Computed values

With r2SCAN, we obtain for Pca2_1 Hf0.5Zr0.5O2:(Gd,Ge) with 6.25% Gd and 3.12% Ge on the cation sublattice and 1.56% charge-compensating V_O on the O sublattice (σ = 0, Zr15Hf14Gd2GeO63 SQS (one configuration), lowest path found for P reversal of 32 f.u., no constraint on the path) (remark: not checked against measurements) a switching barrier of 28.8 meV per formula unit.

Calculations on vacancy-compensated Ba-doped Pca2₁ HfO2, Ba on 3.12% of cation sites and vacancies on 1.56% of O sites (stress-free, single Hf31BaO63 special quasirandom structure, collective polarization reversal through the Pbcm intermediate with oxygen crossing the cation planes) with HSE06 on r2SCAN+rVV10 geometries (remark: not checked against measurements) yield a switching barrier of 185.2 meV per formula unit.

With LDA, we obtain for La-doped wurtzite Al0.83Sc0.17N with La on 12.5% of cation sites (σ = 0, Al34Sc8La6N48 SQS (one configuration), lowest path found for P reversal of 48 f.u., no constraint on the path) (remark: not checked against measurements) a switching barrier of 26.7 meV per formula unit.

With LDA, we obtain for polar orthorhombic (Pca21) HfO2 with Mg on 3.12% of the cation sites and compensating vacancies on 1.56% of the O sites (stress-free, one quasi-random Hf31MgO63 cell, uniform polarization reversal through the tetragonal structure) (remark: not checked against measurements) a switching barrier of 59.9 meV per formula unit, an energy of the reversed state relative to the start, with the dopants left in place of 9.0 meV per formula unit and a spontaneous polarization (half the charge switched along c) of 52.8 μC/cm².

With LDA, we obtain for Sc-doped wurtzite GaN with Sc on 33.3% of cation sites ((0001) film, -3% biaxial strain, one Ga32Sc16N48 SQS, lowest-barrier unconstrained switching path found, 48 f.u.) (remark: not checked against measurements) a switching barrier of 95.2 meV per formula unit.

With r2SCAN, we obtain for Lu-doped wurtzite GaN with Lu on 25% of cation sites (zero stress, single Ga36Lu12N48 SQS, homogeneous polarization switching via the nonpolar h-BN-like phase) (remark: not checked against measurements) a switching barrier of 306.8 meV per formula unit, an energy of the reversed state relative to the start, with the dopants left in place of 6.3 meV per formula unit and a spontaneous polarization (half the charge switched along c) of 116.9 μC/cm².

Calculations on Zn and Ti co-doped wurtzite GaN (4.17% and 4.17% of cation sites, respectively) (σ = 0, Ga44Zn2Ti2N48 SQS (one configuration), lowest path found for P reversal of 48 f.u., no constraint on the path) with HSE06 on r2SCAN+rVV10 geometries (remark: not checked against measurements) yield a switching barrier of 108.6 meV per formula unit.

With PBEsol, we obtain for vacancy-compensated B-doped Pca2₁ ZrO2, B on 12.5% of cation sites and vacancies on 3.12% of O sites (zero external stress, single Zr28B4O62 SQS cell, concerted ferroelectric switching via tetragonal geometry) (remark: not checked against measurements; the polar phase is strongly distorted; the tetragonal structure is distorted) a switching barrier of 64.2 meV per formula unit, an energy of the reversed state relative to the start, with the dopants left in place of 17.8 meV per formula unit and a spontaneous polarization (half the charge switched along c) of 39.9 μC/cm².